According to RPBE, the (0001) surface of Mn3Fe2Si3 (P63/mcm) (slab: large) has an adsorption energy of O by RPBE of -0.341 eV.

According to RPBE, Fe5Ga2Si(100) (I4/mmm) has an adsorption energy of O by RPBE of -0.46 eV, an adsorption energy of C by RPBE of 1.37 eV and an adsorption energy of C less that of O by RPBE of 1.84 eV.

According to RPBE, the (010) surface of Fe5CoGe6 (P2/m) has an adsorption energy of O by RPBE of 0.19 eV, an adsorption energy of C by RPBE of 2.71 eV and an adsorption energy of C less that of O by RPBE of 2.53 eV.

According to RPBE, the (110) surface of Fe5Co3 (Im-3m) has an adsorption energy of O by RPBE of -0.505 eV.

At the RPBE level, the (10-14) surface of Fe2Co3Ga (P-3m1) shows an adsorption energy of O by RPBE of -0.424 eV.

According to RPBE, Al4CoFe3(104) (P4/mmm) has an adsorption energy of O by RPBE of -1.107 eV.

According to RPBE, AsCaRb(001) (P4/nmm) (slab: large) (remark: relaxed again to a volume 9% larger than its try's) has an adsorption energy of O by RPBE of 0.17 eV.

At the RPBE level, Nb3Si2(211) (P4/mbm) shows an adsorption energy of O by RPBE of -2.05 eV.

According to RPBE, BCoFe(131) (Fmmm) has an adsorption energy of O by RPBE of -0.654 eV.

At the RPBE level, Cu2Fe2Ga(01-15) (R-3m) (slab: large) shows an adsorption energy of O by RPBE of -0.371 eV.

At the RPBE level, Heusler Co2FeGe(110) (Fm-3m) shows an adsorption energy of O by RPBE of 0.03 eV, an adsorption energy of C by RPBE of 1.77 eV and an adsorption energy of C less that of O by RPBE of 1.735 eV.

At the RPBE level, GeRh3Tb2(01-12) (R-3m) shows an adsorption energy of O by RPBE of -1.21 eV, an adsorption energy of N by RPBE of -0.58 eV and an adsorption energy of N less that of O by RPBE of 0.628 eV.